pyrochlore-type indium pyrosilicate, at 15 gigapascals / r2SCAN / directionally averaged hole effective mass (harmonic mean) 1.557 mₑ
Mg5ZnSe3Te3 in P3m1, -0.75% biaxial strain in the (11-20) plane / BLYP / directionally averaged hole effective mass (harmonic mean) 0.383 mₑ / energy relative to the unstrained structure 0.699 meV per atom / average in-plane stress (σ_xx + σ_yy)/2 (tensile > 0) -0.474 GPa